DFT (r2SCAN) predicts that cubic Sr$_2$InSn (space group Fm$\bar{3}$m, cubic) has a lattice parameter a of 8.100 angstrom, a crystallographic density D$_x$ of 5.109 g/cm3, a mean NN distance of 3.507 angstrom and a minimum interatomic distance of 3.507 angstrom.
HSEsol predicts that a (001) slab of monoclinic Zr$_3$NbBi (space group C2/m, monoclinic) (11.0 Å film) (remark: doubtful: it includes the strain energy of another functional's geometry) has a surface formation energy of 1.01 J m-2.
optB88-vdW predicts that B substituting for Al (site 2 of 4) in trigonal ordered In$_{0.375}$Ga$_{0.125}$Al$_{0.5}$P (space group P3m1, trigonal) (1 in 12) (remark: doubtful: it includes the strain energy of another functional's geometry) has a substitutional energy of 2.27 eV.
TM gives cubic CeAgCd$_2$ (space group Fm$\bar{3}$m, cubic) an average DOS within approximately ±0.4 eV of the Fermi level of 1.002 states/eV per atom, a spin polarisation of the electronic states near the Fermi level of 47.67 % and a maximum spin magnetic moment on a single atom of 0.889 μB.
DFT (r2SCAN) gives Au substituting for Pt (8-fold site) in tetragonal YPt$_3$As (space group I4mm, tetragonal) (1 in 15) a lattice parameter a of 4.031 angstrom, a c of 11.33 angstrom, a mean dopant–neighbour distance over the 8 closest atoms of 2.762 angstrom and a change in cell volume per atom of 0.786 %.
r2SCAN+SOC predicts that TiPd2In (space group P63/mmc) has an average DOS within approximately ±0.2 eV of the Fermi level of 0.363 states/eV per atom.
HISS gives a neutral As-on-N antisite (next to 1 Al and 3 Ga) in Ga3AlN2As2 (space group Pm) (32-atom cell) an average DOS within approximately ±0.4 eV of the Fermi level of 0.039 states/eV per atom.
r2SCAN+rVV10 predicts that a neutral Ru vacancy (site 2 of 3) in rhombohedral V$_2$Mn$_3$Ru$_3$ (space group R3m, rhombohedral) (32-atom cell) (remark: doubtful) has an average DOS within approximately ±0.4 eV of the Fermi level of 0.827 states/eV per atom, a spin polarisation of the electronic states near the Fermi level of 1.30 %, a total spin magnetic moment of the cell of 41.82 μB and a maximum spin magnetic moment on a single atom of 3.838 μB.
DFT-PBEsol gives a (11$\bar{2}$0) slab of hexagonal TiVC$_2$ (space group P6$_3$/mmc, hexagonal) (7.4 Å film) a work function of 3.93 eV.
DFT (r2SCAN) predicts that Si substituting for In (next to 4 P) in trigonal In$_3$Ga$_3$P$_2$As$_4$ (space group P3m1, trigonal) (1 in 9) has a lattice parameter a of 4.092 angstrom, a c of 20.15 angstrom, a mean dopant–neighbour distance over the 4 closest atoms of 2.283 angstrom and a change in cell volume per atom of -1.413 %.
vdW-DF3-opt2 predicts that trigonal TiMo$_2$RuN$_4$ (space group P$\bar{3}$m1, trigonal) has an average DOS within approximately ±0.4 eV of the Fermi level of 0.626 states/eV per atom.
CHGNet 0.3.0 (machine-learned potential) gives wurtzite CdO a G$_{VRH}$ of 15.21 GPa, a Young's modulus (Voigt–Reuss–Hill average) of 43.28 GPa, a C$_{11}$ of 110.2 GPa, a C$_{12}$ of 89.44 GPa, a C$_{13}$ of 78.91 GPa and a C$_{33}$ of 122.5 GPa.
DFT-PBEsol gives Ga3Al3N4As2 (space group P3m1) an average DOS within approximately ±0.4 eV of the Fermi level of 0.155 states/eV per atom.
MS1 predicts that Zr3GeO8 (space group I-42m) has a calculated widest DOS gap near the Fermi level E$_F$ of 4.582 eV and a calculated energy separation between the highest filled and lowest empty states of 4.582 eV.
DFT (LDA) gives Ca substituting for Rh in tetragonal Ti$_2$Rh (space group I4/mmm, tetragonal) (11.1% Ca) an average DOS within approximately ±0.4 eV of the Fermi level of 0.870 states/eV per atom.
r2SCAN+rVV10 predicts that Sc4PdNi2Ag (space group R-3m) has an average DOS within approximately ±0.4 eV of the Fermi level of 0.674 states/eV per atom.